TaIrAl in I4mm
functional: r²SCAN
Vzz(Ir): 2.30 ×10²¹ V/m²
ηQ(Ir): 0.00

MoPd4Pt in P2/m
functional: r²SCAN
Vzz(Pt): 7.78 ×10²¹ V/m²
ηQ(Pt): 0.24

TaPt in P4/mmm
functional: r²SCAN
Vzz(Ta): 5.30 ×10²¹ V/m²
magnitude of e²qQ/h at the Ta site: 406 MHz
highest pure quadrupole resonance frequency of tantalum: 87.1 MHz
Vzz(Pt): -19.5 ×10²¹ V/m²
ηQ(Pt): 0.00

Y4AuZn3 in P4/mmm
functional: r²SCAN
Vzz(Au): -8.75 ×10²¹ V/m²
ηQ(Au): 0.00
magnitude of e²qQ/h at the Au site: 116 MHz
highest pure quadrupole resonance frequency of gold: 57.9 MHz

Pd4PtZn3 in Pmmm
functional: r²SCAN
Vzz(Pt): -3.67 ×10²¹ V/m²
ηQ(Pt): 0.92

Ni2PtGe in P4/mmm
functional: r²SCAN
Vzz(Ge): 0.04 ×10²¹ V/m²
ηQ(Ge): 0.00
magnitude of e²qQ/h at the Ge site: 0.205 MHz
highest pure quadrupole resonance frequency of germanium: 0.034 MHz

Pt2ZnIn in I4/mmm
functional: r²SCAN
Vzz(Pt): 13.3 ×10²¹ V/m²
ηQ(Pt): 0.00

ZrNiPt2 in I4/mmm
functional: r²SCAN
Vzz(Pt): 13.1 ×10²¹ V/m²
ηQ(Pt): 0.00

BaCa2Pt2 in I4/mmm
functional: r²SCAN
Vzz(Pt): -17.5 ×10²¹ V/m²
ηQ(Pt): 0.00

Sr4Mg3Ir2 in C2/m
functional: r²SCAN
Vzz(Ir): 12.2 ×10²¹ V/m²
ηQ(Ir): 0.92
magnitude of e²qQ/h at the Ir site: 241 MHz
highest pure quadrupole resonance frequency of iridium: 136 MHz

GdOsB4 in Pbam
functional: r²SCAN
Vzz(Os): 7.46 ×10²¹ V/m²
ηQ(Os): 0.41

LaYPtCu in Amm2
functional: r²SCAN
Vzz(Pt): -27.9 ×10²¹ V/m²
ηQ(Pt): 0.21

Hg2PuF8 in I-4
functional: r2SCAN+U
Vzz(Hg): 19.6 ×10²¹ V/m²
ηQ(Hg): 0.14
magnitude of e²qQ/h at the Hg site: 183 MHz
highest pure quadrupole resonance frequency of mercury: 91.9 MHz

BaAu2Ga2Sn in P-3m1
functional: r²SCAN
Vzz(Au): 12.6 ×10²¹ V/m²
ηQ(Au): 0.00

Cs3HgI3 in R-3
functional: r2SCAN+rVV10
Vzz(Hg): 1.36 ×10²¹ V/m²
ηQ(Hg): 0.00

SrPtZn2Ga in Imm2
functional: r²SCAN
Vzz(Pt): 12.6 ×10²¹ V/m²
ηQ(Pt): 0.17